Calculated properties

| Crystal | Case | Functional | Remark | Net Cu growth per cycle (200 °C) [atoms/nm²] |
|---|---|---|---|---|
| thermal Cu(hfac)(cod)/HCHO ALD process for Cu on Cu(111) | doses: 10 Pa for 2 s then 100 Pa for 10 s, with 5 s purges, cod: 1,5-cyclooctadiene, hfac: hexafluoroacetylacetonate | a mean-field microkinetic model on optB88-vdW//rev-vdW-DF2 (worse than guessing on published processes) | this model missed its lab check; the precursor already loosens a ligand as it lands; the model has no sink for the precursor's carbon, so any that stays limits growth; unlimited, CVD-like growth from an endless supply of gas, with solid C favoured | 0.27 |